SbAsSeS2 (space group P21/c) by r2SCAN+D4 → energy above competing phases 27 meV/atom
TlPb3HfNb3O13 (space group R3) by r2SCAN → energy above competing phases -22 meV/atom
Na2CaMn2GeV2O12 (space group #142) by r2SCAN → energy above competing phases -8 meV/atom
(C16H17ONSe)(C16H17O2N) (space group #1) by r2SCAN+D4 → energy above competing phases 188 meV/atom
AuScO2 (space group #166) by r2SCAN (remark: with spin-orbit coupling) → energy above competing phases 32 meV/atom
antiperovskite Rb3AuO (space group #221) by r2SCAN+rVV10 (remark: with spin-orbit coupling) → energy above competing phases 46 meV/atom
Pt19Ag6Au5B4 (space group #1) by r2SCAN (remark: with spin-orbit coupling) → energy above competing phases 52 meV/atom
Ba2Zn(BO3)2 (space group #12) by r2SCAN → energy above competing phases 19 meV/atom
AgSc15O16(SeO3)8 (space group #1) by r2SCAN → energy above competing phases 18 meV/atom
Nb3WIr2Pt6 (space group #25) by PBEsol → energy above competing phases 32 meV/atom, states at Fermi level 0.54 per eV per atom
PtPb2Bi2 (space group #100) by r2SCAN+rVV10 (remark: with spin-orbit coupling) → energy above competing phases 34 meV/atom
Ba3PtO4 (space group #25) by r2SCAN → energy above competing phases -5 meV/atom